{"formula": "GaP", "sg": "F-43m", "case": "Cu on Ga's site at the Ga core of the Lomer edge dislocation, Burgers vector 1/2⟨110⟩, line along ⟨110⟩, glide plane (001), core structure: 5/7 ring, one defect per 15.4 Å of line", "xc": "r2SCAN", "remark": "the crystal between the cell's cores is strongly sheared", "nearest-neighbour distance of Cu in the bulk, charge state -2 [angstrom]": 2.26, "Löwdin partial charge of Cu in the bulk for the -2 charge state [e]": 0.78}
{"formula": "AlAs", "sg": "F-43m", "case": "substitutional Cu on the Al site at the Al-core 90° Shockley partial, Burgers vector 1/6⟨112⟩, line along ⟨110⟩, glide plane (111), core structure: glide set, with the double-period reconstruction, one defect per 16.1 Å of line", "xc": "r2SCAN", "Cu nearest-neighbour distance at the dislocation core (q = +2) [angstrom]": 2.33, "Löwdin charge on Cu at the dislocation core in charge state +2 [e]": 0.72, "distance of the lowest-energy site from the dislocation core centre, charge state +2 [angstrom]": 0.9, "excess Voronoi volume, in the undecorated dislocation core, of the lowest-energy site for defect charge +2 [%]": 1.8}